Computed values

Within r2SCAN ΔSCF on r2SCAN+rVV10 geometries, an F atom (in F5W; bonded to W; F-W 1.89 Å) of the adsorbed product of the step S-H* + WF6 → S-WF5* + HF on Ge(100)-(2×1):H,SH with one of each on every dimer and all SH along the same edge of the row (adsorbate coverage of 0.78 per nm²) (remark: not checked against measurements; the product may have lower forms) is found to have an initial-state part of the F 1s shift (relative to F bonded to W in gaseous WF6) of -1.60 eV. An F atom (bonded to W; one of 6 alike) of intact adsorbed WF6 on a-Si3N4 with 4.3 F/nm² and 4.3 NH/nm² (adsorbate coverage of 0.86 per nm²) was studied in r2SCAN ΔSCF on r2SCAN+rVV10 geometries (remark: not checked against measurements; one small patch, and a learned potential made the glass; the surface is metastable, as it has a lower form; at best metastable, as a reacted form is lower), where its initial-state part of the F 1s shift (relative to F bonded to W in gaseous WF6) equals -1.74 eV.